Computed values

gas-phase reaction Al(N(CH3)2)2F → Al(N(CH3)2)(CH3N)F + CH3 | r2SCAN-D4//PBE0-D3(BJ) (remark: not checked against measurements) | reaction enthalpy at 298 K 328.4 kJ/mol
(101) surface of α-cristobalite SiO2 with a single-silanol density of 4.9 nm⁻², C atom (in C3H10NOSi; bonded to 3 H and N; one of 2 alike) of the adsorbed product of the step O-SiMe2(NMe2)* + H2O → O-SiMe(NMe2)(OH)* + CH4 (earlier: SiMe2(NMe2)2 binds at O-H and loses NMe2 as HNMe2), coverage = 0.61/nm2 | r2SCAN ΔSCF on r2SCAN+rVV10 geometries (remark: its lab check passed, but had no case like this; the product may have lower forms) | core-level C 1s binding energy (from the vacuum level of the adsorbate-free surface, calibrated to one measured line) 291.05 eV
underdense amorphous InGaZnO4 of density 5.53 g/cm³, In atom (bonded to 6 O; 2.64 Å from the defect) at interstitial H (charge +1; as a hydroxyl; nearest metals Zn at 2.5 Å, In at 2.6 Å, In at 2.6 Å, In at 2.7 Å and Ga at 2.9 Å) | r2SCAN (remark: not checked against measurements; a learned potential made the glass; without the cell's charged background, about 0.2 eV higher per unit of positive charge; with the core hole its sign may differ) | initial-state In 1s binding-energy shift (relative to its element's mean in the defect-free film) 0.44 eV | initial-state In 1s binding-energy shift (relative to the same atom without the defect) 0.42 eV
an isolated pair of neutral P and Cl atoms, lowest electronic state found, spin-unrestricted | scalar-relativistic Hartree-Fock (remark: unlike r2SCAN's) | net number of unpaired spins (0.15 Å apart) 2 | net number of unpaired spins (0.4 Å apart) 2 | net number of unpaired spins (0.45 Å apart) 2 | net number of unpaired spins (0.5 Å apart) 2 | net number of unpaired spins (0.6 Å apart) 2 | net number of unpaired spins (0.7 Å apart) 2